First-principles data

With HSE, we obtain for Sc on Hf's site next to a vacancy of O in HfO2 (Pca21) (in its lowest form at each charge) (remark: not checked against measurements) a hydrostatic strain-induced shift in formation energy for charge state q = +1 at ΔV/V = -1.5%, with EF at the valence band maximum of 1 meV, a hydrostatic strain-induced shift in formation energy for charge state q = +1 at ΔV/V = +1.5%, with EF at the valence band maximum of -12 meV, a change in defect formation energy at -2% biaxial strain in the (001) plane for charge state +1, with the Fermi level at the VBM of -110 meV, a change in defect formation energy at +2% biaxial strain in the (001) plane for charge state +1, with the Fermi level at the VBM of 38 meV, a ΔEf (q = +1, EF = E_VBM) at -1% strain under uniaxial stress along [100] of -14 meV and a ΔEf (q = +1, EF = E_VBM) at +1% strain under uniaxial stress along [100] of 5 meV. With HSE, we obtain for Mg on Hf's site next to Y on Zr's site in HfZrO4 (Pc) (an ordered alloy, in its lowest form at each charge) (remark: the pair may not be bound; not checked against measurements) a hydrostatic strain-induced shift in formation energy for charge state q = -3 at ΔV/V = -1.5%, with EF at the valence band maximum of 205 meV, a hydrostatic strain-induced shift in formation energy for charge state q = -3 at ΔV/V = +1.5%, with EF at the valence band maximum of -197 meV, a change in defect formation energy at -2% biaxial strain in the (001) plane for charge state -3, with the Fermi level at the VBM of 260 meV, a change in defect formation energy at +2% biaxial strain in the (001) plane for charge state -3, with the Fermi level at the VBM of -299 meV, a ΔEf (q = -3, EF = E_VBM) at -1% strain under uniaxial stress along [100] of -24 meV and a ΔEf (q = -3, EF = E_VBM) at +1% strain under uniaxial stress along [100] of 15 meV. With HSE, we obtain for Fe on Sn's site in rutile SnO2 (P42/mnm) (in its lowest form at each charge) (remark: the supercell may bias an open shell's anisotropy; not checked against measurements) a formation energy change ΔE_form of the defect in charge state 0 for a -1.5% hydrostatic change in cell volume of -104 meV, a formation energy change ΔE_form of the defect in charge state 0 for a +1.5% hydrostatic change in cell volume of 93 meV, a strain-induced shift in formation energy under +2% in-plane biaxial strain on (001), charge state q = 0 of -25 meV, a ΔEf (q = 0) at -1% strain under uniaxial stress along [100] of -2 meV and a ΔEf (q = 0) at +1% strain under uniaxial stress along [100] of 0 meV. With HSE, we obtain for Al on Y's site next to Ge on Y's site in cubic Y2O3 (Ia-3) (in its lowest form at each charge) (remark: not checked against measurements) a hydrostatic strain-induced shift in formation energy for charge state q = -1 at ΔV/V = -1.5%, with EF at the valence band maximum of -109 meV, a hydrostatic strain-induced shift in formation energy for charge state q = -1 at ΔV/V = +1.5%, with EF at the valence band maximum of 88 meV, a change in defect formation energy at -2% biaxial strain in the (001) plane, most favorable orientation, charge state -1, Fermi level at the VBM of -282 meV, a change in defect formation energy at +2% biaxial strain in the (001) plane, most favorable orientation, charge state -1, Fermi level at the VBM of -13 meV, a strain-induced shift in formation energy for the lowest-energy defect orientation, uniaxial stress along [110], -1% strain, q = -1, EF = E_VBM of -69 meV and a strain-induced shift in formation energy for the lowest-energy defect orientation, uniaxial stress along [110], +1% strain, q = -1, EF = E_VBM of -18 meV. With HSE, we obtain for Be on Si's site next to Ti on Si's site in 4H-SiC (P63mc) (in its lowest form at each charge) (remark: not checked against measurements) a hydrostatic strain-induced shift in formation energy for charge state q = -1 at ΔV/V = -1.5%, with EF at the valence band maximum of 100 meV, a hydrostatic strain-induced shift in formation energy for charge state q = -1 at ΔV/V = +1.5%, with EF at the valence band maximum of -105 meV, a change in defect formation energy at -2% biaxial strain in the (001) plane for charge state -1, with the Fermi level at the VBM of 200 meV, a change in defect formation energy at +2% biaxial strain in the (001) plane for charge state -1, with the Fermi level at the VBM of -491 meV, a strain-induced shift in formation energy for the lowest-energy defect orientation, uniaxial stress along [100], -1% strain, q = -1, EF = E_VBM of -24 meV and a strain-induced shift in formation energy for the lowest-energy defect orientation, uniaxial stress along [100], +1% strain, q = -1, EF = E_VBM of -121 meV. With HSE, we obtain for a complex of P on the In site and P on the In site (P_{In}–P_{In}) in zinc-blende indium monophosphide (in its lowest form at each charge) a hydrostatic strain-induced shift in formation energy for charge state q = -2 at ΔV/V = -1.5%, with EF at the valence band maximum of -90 meV, a hydrostatic strain-induced shift in formation energy for charge state q = -2 at ΔV/V = +1.5%, with EF at the valence band maximum of 60 meV, a change in defect formation energy at -2% biaxial strain in the (001) plane, most favorable orientation, charge state -2, Fermi level at the VBM of -594 meV, a change in defect formation energy at +2% biaxial strain in the (001) plane, most favorable orientation, charge state -2, Fermi level at the VBM of -355 meV, a strain-induced shift in formation energy for the lowest-energy defect orientation, uniaxial stress along [110], -1% strain, q = -2, EF = E_VBM of -229 meV and a strain-induced shift in formation energy for the lowest-energy defect orientation, uniaxial stress along [110], +1% strain, q = -2, EF = E_VBM of -106 meV. Calculations on a complex of O-site F and Sc-site Zr (F_{O}–Zr_{Sc}) in cubic scandium sesquioxide (in its lowest form at each charge) with HSE (remark: the supercell may bias an open shell's anisotropy; not checked against measurements) yield a hydrostatic strain-induced shift in formation energy for charge state q = +1 at ΔV/V = -1.5%, with EF at the valence band maximum of 89 meV, a hydrostatic strain-induced shift in formation energy for charge state q = +1 at ΔV/V = +1.5%, with EF at the valence band maximum of -88 meV, a change in defect formation energy at -2% biaxial strain in the (001) plane, most favorable orientation, charge state +1, Fermi level at the VBM of 190 meV, a change in defect formation energy at +2% biaxial strain in the (001) plane, most favorable orientation, charge state +1, Fermi level at the VBM of -56 meV, a strain-induced shift in formation energy for the lowest-energy defect orientation, uniaxial stress along [110], -1% strain, q = +1, EF = E_VBM of 27 meV and a strain-induced shift in formation energy for the lowest-energy defect orientation, uniaxial stress along [110], +1% strain, q = +1, EF = E_VBM of -21 meV. Calculations on a complex of As-site S and H at an interstitial site (S_{As}–H_{i}) in CuAu-type GaInAs2 (an ordered alloy, in its lowest form at each charge) with HSE (remark: the pair may not be bound; not checked against measurements) yield a hydrostatic strain-induced shift in formation energy for charge state q = +2 at ΔV/V = -1.5%, with EF at the valence band maximum of 91 meV, a hydrostatic strain-induced shift in formation energy for charge state q = +2 at ΔV/V = +1.5%, with EF at the valence band maximum of -89 meV, a change in defect formation energy at -2% biaxial strain in the (001) plane for charge state +2, with the Fermi level at the VBM of 290 meV, a change in defect formation energy at +2% biaxial strain in the (001) plane for charge state +2, with the Fermi level at the VBM of -221 meV, a formation energy at -1% strain under uniaxial stress along [100] (tetragonal axes) relative to the unstrained crystal, charge state +2, energetically most favourable orientation, Fermi level at the valence band maximum of 124 meV and a formation energy at +1% strain under uniaxial stress along [100] (tetragonal axes) relative to the unstrained crystal, charge state +2, energetically most favourable orientation, Fermi level at the valence band maximum of -28 meV. Calculations on Be on C's site next to interstitial H in C (Fd-3m) (in its lowest form at each charge) with HSE yield a formation energy change ΔE_form of the defect in charge state 0 for a -1.5% hydrostatic change in cell volume of 271 meV, a formation energy change ΔE_form of the defect in charge state 0 for a +1.5% hydrostatic change in cell volume of -271 meV, a change in defect formation energy at -2% biaxial strain in the (001) plane, most favorable orientation, charge state 0 of 524 meV, a change in defect formation energy at +2% biaxial strain in the (001) plane, most favorable orientation, charge state 0 of -725 meV, a ΔE_form (-1% strain, uniaxial stress ∥ [110], q = 0, most stable orientation) of 79 meV and a ΔE_form (+1% strain, uniaxial stress ∥ [110], q = 0, most stable orientation) of -208 meV. Calculations on a complex of a substitutional P atom and a substitutional S atom (P_{Ge}–S_{Ge}) in alpha-germanium (in its lowest form at each charge) with HSE yield a hydrostatic strain-induced shift in formation energy for charge state q = +1 at ΔV/V = -1.5%, with EF at the valence band maximum of 1 meV, a hydrostatic strain-induced shift in formation energy for charge state q = +1 at ΔV/V = +1.5%, with EF at the valence band maximum of -3 meV, a change in defect formation energy at -2% biaxial strain in the (001) plane, most favorable orientation, charge state +1, Fermi level at the VBM of 72 meV, a change in defect formation energy at +2% biaxial strain in the (001) plane, most favorable orientation, charge state +1, Fermi level at the VBM of 147 meV, a strain-induced shift in formation energy for the lowest-energy defect orientation, uniaxial stress along [110], -1% strain, q = +1, EF = E_VBM of 5 meV and a strain-induced shift in formation energy for the lowest-energy defect orientation, uniaxial stress along [110], +1% strain, q = +1, EF = E_VBM of -24 meV. With HSE, we obtain for a complex of Ga-site Fe and Ga-site Si (Fe_{Ga}–Si_{Ga}) in β-gallium sesquioxide (No. 12) (in its lowest form at each charge) (remark: the pair may not be bound; the supercell may bias an open shell's anisotropy; not checked against measurements) a hydrostatic strain-induced shift in formation energy for charge state q = +2 at ΔV/V = -1.5%, with EF at the valence band maximum of -88 meV, a hydrostatic strain-induced shift in formation energy for charge state q = +2 at ΔV/V = +1.5%, with EF at the valence band maximum of 82 meV, a change in defect formation energy at -2% biaxial strain in the (001) plane for charge state +2, with the Fermi level at the VBM of -173 meV, a change in defect formation energy at +2% biaxial strain in the (001) plane for charge state +2, with the Fermi level at the VBM of 345 meV, a ΔEf (q = +2, EF = E_VBM) at -1% strain under uniaxial stress along [100] of -36 meV and a ΔEf (q = +2, EF = E_VBM) at +1% strain under uniaxial stress along [100] of 35 meV. With HSE, we obtain for Ga-site Zr (Zr_{Ga}) in zinc-blende gallium monophosphide (in its lowest form at each charge) (remark: not checked against measurements) a hydrostatic strain-induced shift in formation energy for charge state q = -1 at ΔV/V = -1.5%, with EF at the valence band maximum of 103 meV, a hydrostatic strain-induced shift in formation energy for charge state q = -1 at ΔV/V = +1.5%, with EF at the valence band maximum of -101 meV, a change in defect formation energy at -2% biaxial strain in the (001) plane, most favorable orientation, charge state -1, Fermi level at the VBM of 57 meV, a change in defect formation energy at +2% biaxial strain in the (001) plane, most favorable orientation, charge state -1, Fermi level at the VBM of -306 meV, a strain-induced shift in formation energy for the lowest-energy defect orientation, uniaxial stress along [110], -1% strain, q = -1, EF = E_VBM of -25 meV and a strain-induced shift in formation energy for the lowest-energy defect orientation, uniaxial stress along [110], +1% strain, q = -1, EF = E_VBM of -75 meV. Calculations on a complex of O-site F and Al-site Mg (F_{O}–Mg_{Al}) in theta-aluminum(III) oxide (in its lowest form at each charge) with HSE (remark: not checked against measurements) yield a formation energy change ΔE_form of the defect in charge state 0 for a -1.5% hydrostatic change in cell volume of 107 meV, a formation energy change ΔE_form of the defect in charge state 0 for a +1.5% hydrostatic change in cell volume of -109 meV, a strain-induced shift in formation energy under -2% in-plane biaxial strain on (001), charge state q = 0 of 245 meV, a strain-induced shift in formation energy under +2% in-plane biaxial strain on (001), charge state q = 0 of -257 meV, a ΔEf (q = 0) at -1% strain under uniaxial stress along [100] of 24 meV and a ΔEf (q = 0) at +1% strain under uniaxial stress along [100] of -24 meV. Calculations on C on As's site next to a vacancy of B in cubic BAs (F-43m) (in its lowest form at each charge) with HSE (remark: the spin is unsure; not checked against measurements) yield a hydrostatic strain-induced shift in formation energy for charge state q = -1 at ΔV/V = -1.5%, with EF at the valence band maximum of -175 meV, a hydrostatic strain-induced shift in formation energy for charge state q = -1 at ΔV/V = +1.5%, with EF at the valence band maximum of 158 meV, a change in defect formation energy at -2% biaxial strain in the (001) plane, most favorable orientation, charge state -1, Fermi level at the VBM of -522 meV, a change in defect formation energy at +2% biaxial strain in the (001) plane, most favorable orientation, charge state -1, Fermi level at the VBM of 75 meV, a strain-induced shift in formation energy for the lowest-energy defect orientation, uniaxial stress along [110], -1% strain, q = -1, EF = E_VBM of -218 meV and a strain-induced shift in formation energy for the lowest-energy defect orientation, uniaxial stress along [110], +1% strain, q = -1, EF = E_VBM of -28 meV. With HSE, we obtain for a complex of Zr-site Sr and H at an interstitial site (Sr_{Zr}–H_{i}) in m-zirconium(IV) oxide (in its lowest form at each charge) (remark: not checked against measurements) a hydrostatic strain-induced shift in formation energy for charge state q = -1 at ΔV/V = -1.5%, with EF at the valence band maximum of 310 meV, a hydrostatic strain-induced shift in formation energy for charge state q = -1 at ΔV/V = +1.5%, with EF at the valence band maximum of -305 meV, a change in defect formation energy at -2% biaxial strain in the (001) plane for charge state -1, with the Fermi level at the VBM of 569 meV, a change in defect formation energy at +2% biaxial strain in the (001) plane for charge state -1, with the Fermi level at the VBM of -605 meV, a ΔEf (q = -1, EF = E_VBM) at -1% strain under uniaxial stress along [100] of 149 meV and a ΔEf (q = -1, EF = E_VBM) at +1% strain under uniaxial stress along [100] of -158 meV. With HSE, we obtain for a complex of Ca-site Y and a vacancy on the F sublattice (Y_{Ca}–V_{F}) in cubic calcium difluoride (in its lowest form at each charge) (remark: the supercell may bias an open shell's anisotropy; not checked against measurements) a hydrostatic strain-induced shift in formation energy for charge state q = -1 at ΔV/V = -1.5%, with EF at the valence band maximum of 73 meV, a hydrostatic strain-induced shift in formation energy for charge state q = -1 at ΔV/V = +1.5%, with EF at the valence band maximum of -76 meV, a change in defect formation energy at -2% biaxial strain in the (001) plane, most favorable orientation, charge state -1, Fermi level at the VBM of 62 meV, a change in defect formation energy at +2% biaxial strain in the (001) plane, most favorable orientation, charge state -1, Fermi level at the VBM of -277 meV, a strain-induced shift in formation energy for the lowest-energy defect orientation, uniaxial stress along [110], -1% strain, q = -1, EF = E_VBM of 6 meV and a strain-induced shift in formation energy for the lowest-energy defect orientation, uniaxial stress along [110], +1% strain, q = -1, EF = E_VBM of -37 meV. Calculations on a cadmium divacancy (V_{Cd}–V_{Cd}) in sphalerite-type cadmium(II) telluride (in its lowest form at each charge) with HSE (remark: the pair may not be bound; not checked against measurements) yield a hydrostatic strain-induced shift in formation energy for charge state q = -3 at ΔV/V = -1.5%, with EF at the valence band maximum of -200 meV, a hydrostatic strain-induced shift in formation energy for charge state q = -3 at ΔV/V = +1.5%, with EF at the valence band maximum of 157 meV, a change in defect formation energy at -2% biaxial strain in the (001) plane, most favorable orientation, charge state -3, Fermi level at the VBM of -395 meV, a change in defect formation energy at +2% biaxial strain in the (001) plane, most favorable orientation, charge state -3, Fermi level at the VBM of -157 meV, a strain-induced shift in formation energy for the lowest-energy defect orientation, uniaxial stress along [110], -1% strain, q = -3, EF = E_VBM of -183 meV and a strain-induced shift in formation energy for the lowest-energy defect orientation, uniaxial stress along [110], +1% strain, q = -3, EF = E_VBM of -43 meV. Calculations on a complex of O-site F and Be-site Li (F_{O}–Li_{Be}) in wurtzite beryllium monoxide (in its lowest form at each charge) with HSE (remark: not checked against measurements) yield a formation energy change ΔE_form of the defect in charge state 0 for a -1.5% hydrostatic change in cell volume of 110 meV, a formation energy change ΔE_form of the defect in charge state 0 for a +1.5% hydrostatic change in cell volume of -112 meV, a strain-induced shift in formation energy under -2% in-plane biaxial strain on (001), charge state q = 0 of 239 meV, a strain-induced shift in formation energy under +2% in-plane biaxial strain on (001), charge state q = 0 of -270 meV, a ΔE_form (-1% strain, uniaxial stress ∥ [100], q = 0, most stable orientation) of 43 meV and a ΔE_form (+1% strain, uniaxial stress ∥ [100], q = 0, most stable orientation) of -57 meV. Calculations on a Se self-interstitial (Se_{i}) in sphalerite zinc monoselenide (in its lowest form at each charge) with HSE (remark: not checked against measurements) yield a formation energy change ΔE_form of the defect in charge state 0 for a -1.5% hydrostatic change in cell volume of 173 meV, a formation energy change ΔE_form of the defect in charge state 0 for a +1.5% hydrostatic change in cell volume of -168 meV, a change in defect formation energy at -2% biaxial strain in the (001) plane, most favorable orientation, charge state 0 of 79 meV, a change in defect formation energy at +2% biaxial strain in the (001) plane, most favorable orientation, charge state 0 of -302 meV, a ΔE_form (-1% strain, uniaxial stress ∥ [110], q = 0, most stable orientation) of 21 meV and a ΔE_form (+1% strain, uniaxial stress ∥ [110], q = 0, most stable orientation) of -77 meV. Calculations on Al on Si's site next to C on N's site in beta-Si3N4 (P63/m) (in its lowest form at each charge) with HSE (remark: not checked against measurements) yield a formation energy change ΔE_form of the defect in charge state 0 for a -1.5% hydrostatic change in cell volume of 126 meV, a formation energy change ΔE_form of the defect in charge state 0 for a +1.5% hydrostatic change in cell volume of -130 meV, a strain-induced shift in formation energy under -2% in-plane biaxial strain on (001), charge state q = 0 of 550 meV, a strain-induced shift in formation energy under +2% in-plane biaxial strain on (001), charge state q = 0 of -645 meV, a ΔE_form (-1% strain, uniaxial stress ∥ [100], q = 0, most stable orientation) of 58 meV and a ΔE_form (+1% strain, uniaxial stress ∥ [100], q = 0, most stable orientation) of -106 meV. With HSE, we obtain for Fe on Al's site in zinc-blende AlAs (F-43m) (in its lowest form at each charge) (remark: not checked against measurements) a formation energy change ΔE_form of the defect in charge state 0 for a -1.5% hydrostatic change in cell volume of 0 meV, a formation energy change ΔE_form of the defect in charge state 0 for a +1.5% hydrostatic change in cell volume of 0 meV, a strain-induced shift in formation energy under -2% in-plane biaxial strain on (001), charge state q = 0 of -12 meV, a strain-induced shift in formation energy under +2% in-plane biaxial strain on (001), charge state q = 0 of -9 meV, a ΔEf (q = 0) at -1% strain under uniaxial stress along [110] of -2 meV and a ΔEf (q = 0) at +1% strain under uniaxial stress along [110] of -2 meV. With HSE, we obtain for a complex of a substitutional Al atom and a substitutional Bi atom (Al_{Si}–Bi_{Si}) in diamond cubic elemental silicon (No. 227) (in its lowest form at each charge) a formation energy change ΔE_form of the defect in charge state 0 for a -1.5% hydrostatic change in cell volume of 181 meV, a formation energy change ΔE_form of the defect in charge state 0 for a +1.5% hydrostatic change in cell volume of -177 meV, a change in defect formation energy at -2% biaxial strain in the (001) plane, most favorable orientation, charge state 0 of 296 meV, a change in defect formation energy at +2% biaxial strain in the (001) plane, most favorable orientation, charge state 0 of -303 meV, a ΔE_form (-1% strain, uniaxial stress ∥ [110], q = 0, most stable orientation) of 65 meV and a ΔE_form (+1% strain, uniaxial stress ∥ [110], q = 0, most stable orientation) of -75 meV. With HSE, we obtain for Fe on Ga's site in zinc-blende GaAs (F-43m) (in its lowest form at each charge) a formation energy change ΔE_form of the defect in charge state 0 for a -1.5% hydrostatic change in cell volume of -1 meV, a formation energy change ΔE_form of the defect in charge state 0 for a +1.5% hydrostatic change in cell volume of 1 meV, a strain-induced shift in formation energy under -2% in-plane biaxial strain on (001), charge state q = 0 of -14 meV, a strain-induced shift in formation energy under +2% in-plane biaxial strain on (001), charge state q = 0 of -8 meV, a ΔEf (q = 0) at -1% strain under uniaxial stress along [110] of -2 meV and a ΔEf (q = 0) at +1% strain under uniaxial stress along [110] of -2 meV. With HSE, we obtain for a complex of Ge-site Al and a vacancy on the O sublattice (Al_{Ge}–V_{O}) in rutile germanium(IV) oxide (in its lowest form at each charge) (remark: not checked against measurements) a hydrostatic strain-induced shift in formation energy for charge state q = +1 at ΔV/V = -1.5%, with EF at the valence band maximum of 25 meV, a hydrostatic strain-induced shift in formation energy for charge state q = +1 at ΔV/V = +1.5%, with EF at the valence band maximum of -39 meV, a change in defect formation energy at -2% biaxial strain in the (001) plane for charge state +1, with the Fermi level at the VBM of -19 meV, a change in defect formation energy at +2% biaxial strain in the (001) plane for charge state +1, with the Fermi level at the VBM of -102 meV, a ΔEf (q = +1, EF = E_VBM) at -1% strain under uniaxial stress along [100] of -4 meV and a ΔEf (q = +1, EF = E_VBM) at +1% strain under uniaxial stress along [100] of -14 meV. Calculations on a substitutional Ga atom (Ga_{Fe}) in ferrite (elemental iron) with RPBE (remark: this method missed its lab check) yield a formation energy relative to the unstrained crystal at -1.5% hydrostatic volume strain of 81 meV, a formation energy relative to the unstrained crystal at +1.5% hydrostatic volume strain of -83 meV, a change in defect formation energy at -2% biaxial strain in the (110) plane of 129 meV, a change in defect formation energy at +2% biaxial strain in the (110) plane of -115 meV, a change in defect formation energy at -1% strain under uniaxial stress along [100] of 15 meV and a change in defect formation energy at +1% strain under uniaxial stress along [100] of -18 meV. Calculations on C on O's site next to Zr on Si's site in alpha-quartz SiO2 (P3221) (in its lowest form at each charge) with HSE (remark: depends on the cell's size; not checked against measurements) yield a hydrostatic strain-induced shift in formation energy for charge state q = +2 at ΔV/V = -1.5%, with EF at the valence band maximum of 10 meV, a hydrostatic strain-induced shift in formation energy for charge state q = +2 at ΔV/V = +1.5%, with EF at the valence band maximum of 2 meV, a change in defect formation energy at -2% biaxial strain in the (001) plane for charge state +2, with the Fermi level at the VBM of 110 meV, a change in defect formation energy at +2% biaxial strain in the (001) plane for charge state +2, with the Fermi level at the VBM of -55 meV, a strain-induced shift in formation energy for the lowest-energy defect orientation, uniaxial stress along [100], -1% strain, q = +2, EF = E_VBM of -64 meV and a strain-induced shift in formation energy for the lowest-energy defect orientation, uniaxial stress along [100], +1% strain, q = +2, EF = E_VBM of -103 meV. Calculations on Zn-site Sn (Sn_{Zn}) in zinc-blende ZnS (in its lowest form at each charge) with HSE (remark: not checked against measurements) yield a hydrostatic strain-induced shift in formation energy for charge state q = +1 at ΔV/V = -1.5%, with EF at the valence band maximum of 134 meV, a hydrostatic strain-induced shift in formation energy for charge state q = +1 at ΔV/V = +1.5%, with EF at the valence band maximum of -130 meV, a change in defect formation energy at -2% biaxial strain in the (001) plane for charge state +1, with the Fermi level at the VBM of 198 meV, a change in defect formation energy at +2% biaxial strain in the (001) plane for charge state +1, with the Fermi level at the VBM of -55 meV, a ΔEf (q = +1, EF = E_VBM) at -1% strain under uniaxial stress along [110] of 76 meV and a ΔEf (q = +1, EF = E_VBM) at +1% strain under uniaxial stress along [110] of -15 meV. Calculations on a complex of O-site F and Mg-site Ti (F_{O}–Ti_{Mg}) in rock-salt magnesium monoxide (in its lowest form at each charge) with HSE (remark: the pair may not be bound; the supercell may bias an open shell's anisotropy; not checked against measurements) yield a hydrostatic strain-induced shift in formation energy for charge state q = +2 at ΔV/V = -1.5%, with EF at the valence band maximum of 96 meV, a hydrostatic strain-induced shift in formation energy for charge state q = +2 at ΔV/V = +1.5%, with EF at the valence band maximum of -93 meV, a change in defect formation energy at -2% biaxial strain in the (001) plane, most favorable orientation, charge state +2, Fermi level at the VBM of 248 meV, a change in defect formation energy at +2% biaxial strain in the (001) plane, most favorable orientation, charge state +2, Fermi level at the VBM of -148 meV, a strain-induced shift in formation energy for the lowest-energy defect orientation, uniaxial stress along [110], -1% strain, q = +2, EF = E_VBM of 100 meV and a strain-induced shift in formation energy for the lowest-energy defect orientation, uniaxial stress along [110], +1% strain, q = +2, EF = E_VBM of 41 meV. Calculations on a complex of Hf-site Ti and H at an interstitial site (Ti_{Hf}–H_{i}) in hafnium(IV) silicate (HfSiO4) (No. 141) (in its lowest form at each charge) with HSE (remark: the pair may not be bound; the supercell may bias an open shell's anisotropy; not checked against measurements) yield a hydrostatic strain-induced shift in formation energy for charge state q = -2 at ΔV/V = -1.5%, with EF at the valence band maximum of 52 meV, a hydrostatic strain-induced shift in formation energy for charge state q = -2 at ΔV/V = +1.5%, with EF at the valence band maximum of -68 meV, a change in defect formation energy at -2% biaxial strain in the (001) plane for charge state -2, with the Fermi level at the VBM of -110 meV, a change in defect formation energy at +2% biaxial strain in the (001) plane for charge state -2, with the Fermi level at the VBM of 11 meV, a strain-induced shift in formation energy for the lowest-energy defect orientation, uniaxial stress along [100], -1% strain, q = -2, EF = E_VBM of -48 meV and a strain-induced shift in formation energy for the lowest-energy defect orientation, uniaxial stress along [100], +1% strain, q = -2, EF = E_VBM of -17 meV. With HSE, we obtain for a complex of Si-site B and N-site C (B_{Si}–C_{N}) in disilicon dinitride oxide (Si2N2O) (No. 36) (in its lowest form at each charge) (remark: not checked against measurements) a formation energy change ΔE_form of the defect in charge state 0 for a -1.5% hydrostatic change in cell volume of -127 meV, a formation energy change ΔE_form of the defect in charge state 0 for a +1.5% hydrostatic change in cell volume of 132 meV, a strain-induced shift in formation energy under -2% in-plane biaxial strain on (001), charge state q = 0 of -477 meV, a strain-induced shift in formation energy under +2% in-plane biaxial strain on (001), charge state q = 0 of 421 meV, a ΔEf (q = 0) at -1% strain under uniaxial stress along [100] of -158 meV and a ΔEf (q = 0) at +1% strain under uniaxial stress along [100] of 149 meV. Calculations on a complex of Zn-site Li and Zn-site Na (Li_{Zn}–Na_{Zn}) in wurtzite zinc monoxide (in its lowest form at each charge) with HSE (remark: not checked against measurements) yield a hydrostatic strain-induced shift in formation energy for charge state q = -1 at ΔV/V = -1.5%, with EF at the valence band maximum of 40 meV, a hydrostatic strain-induced shift in formation energy for charge state q = -1 at ΔV/V = +1.5%, with EF at the valence band maximum of -53 meV, a change in defect formation energy at -2% biaxial strain in the (001) plane for charge state -1, with the Fermi level at the VBM of 7 meV, a change in defect formation energy at +2% biaxial strain in the (001) plane for charge state -1, with the Fermi level at the VBM of -85 meV, a strain-induced shift in formation energy for the lowest-energy defect orientation, uniaxial stress along [100], -1% strain, q = -1, EF = E_VBM of -24 meV and a strain-induced shift in formation energy for the lowest-energy defect orientation, uniaxial stress along [100], +1% strain, q = -1, EF = E_VBM of -31 meV.